Calculated properties

Within HSE06, ZrS (space group P4/nmm) (remark: doubtful) is found to have an average Fermi velocity of 5.099 10⁵ m/s. Within AM05, NbRuNiCu (space group Pmmm) is found to have an average Fermi velocity of 3.789 10⁵ m/s. CuAg (space group P4/nmm) (on the lattice of RhCu) was studied in r2SCAN (remark: doubtful), where its average Fermi velocity equals 10.65 10⁵ m/s. Within WC, In2Rh (space group P4/mmm) is found to have an average Fermi velocity of 6.983 10⁵ m/s and an energy difference ΔE with respect to the I4/mcm phase of 27.18 meV per atom. Cu2PdSr (space group R-3m) was studied in HSE06, where its average Fermi velocity equals 8.126 10⁵ m/s. Within AM05, ZnNb (space group P21/m) (on the lattice of MoZn) (remark: doubtful) is found to have an average Fermi velocity of 3.755 10⁵ m/s. ZnCaSi2 (space group R-3m) was studied in r2SCAN+D3(BJ)+SOC, where its average Fermi velocity equals 7.294 10⁵ m/s. Within BEEF-vdW, In3Ge (space group I4/mmm) is found to have an average Fermi velocity of 9.871 10⁵ m/s. CrB-type ZrSi was studied in optB88-vdW (remark: doubtful), where its average Fermi velocity equals 4.718 10⁵ m/s. Within OFR2, Nb2C (space group P-3m1) (remark: doubtful) is found to have an average Fermi velocity of 2.865 10⁵ m/s. ordered Ti0.5Zr0.5Zn (space group Fm-3m) (on the lattice of HfZrZn2) was studied in r2SCAN (remark: doubtful), where its average Fermi velocity equals 2.473 10⁵ m/s. Within AM05, NiAs-type ScTe (space group P63/mmc) (+1% uniaxial strain along [1-100]) (remark: doubtful) is found to have an average Fermi velocity of 2.902 10⁵ m/s. Within rev-vdW-DF2, CuLiBa2 (space group P4/mmm) (remark: doubtful) is found to have an average Fermi velocity of 3.216 10⁵ m/s. Within r2SCAN, BaZn3 (space group P4/mmm) (remark: doubtful) is found to have an average Fermi velocity of 5.565 10⁵ m/s. AlSnInSc (space group Pmmm) was studied in r2SCAN (remark: doubtful), where its average Fermi velocity equals 6.326 10⁵ m/s. Within MVS, TiTaNbRh (space group F-43m) (on the lattice of TiTaMoRh) (remark: doubtful) is found to have an average Fermi velocity of 3.088 10⁵ m/s. Within TM, ordered W0.5Mo0.5Al (space group Pm) (on the lattice of WMoNi2) (remark: doubtful) is found to have an average Fermi velocity of 5.092 10⁵ m/s. InNbTa2 (space group P4/mmm) was studied in HSE12 (remark: doubtful), where its average Fermi velocity equals 4.586 10⁵ m/s. Within LDA, L12 Ni3Ge (space group Pm-3m) (-4.5% biaxial strain in the (111) plane, other dimensions held) is found to have an average Fermi velocity of 1.676 10⁵ m/s, a total energy per atom referenced to zero strain of 91.45 meV per atom and a half-trace of the in-plane stress tensor (compression negative) of -35.63 GPa. ordered In0.5Ga0.5 (space group Fd-3m) was studied in TPSS (remark: doubtful), where its average Fermi velocity equals 9.475 10⁵ m/s. Within HSE06, Au2CdZn (space group P4/mmm) (remark: doubtful) is found to have an average Fermi velocity of 13.47 10⁵ m/s. Within PBEsol, Sn2Cu (space group R-3m) (on the lattice of AuSn2) (remark: doubtful) is found to have an average Fermi velocity of 9.035 10⁵ m/s. Ni3Ir (space group Pm-3m) was studied in HSE06 (remark: doubtful), where its average Fermi velocity equals 3.861 10⁵ m/s. Within r2SCAN, VTaNbIr (space group F-43m) (remark: doubtful) is found to have an average Fermi velocity of 2.546 10⁵ m/s.